Calculated properties

With TASK, we obtain for In on Al's site near the interface of Al2O3 on As-terminated In0.5Ga0.5As(001) (0.2 Å into the amorphous Al2O3 from interface 1, the upper As-terminated (001) face of In0.5Ga0.5As against Al2O3, at a site bonded to 1 As + 4 O) (remark: one site in one model; includes a wider rearrangement of the stack; not converged with the cell's size; the same calculation in HSE06 missed its lab check) a transition level above valence band of In0.5Ga0.5As (0/-1) of 0.35 eV and a transition level above valence band of In0.5Ga0.5As (-1/-2) of 0.55 eV.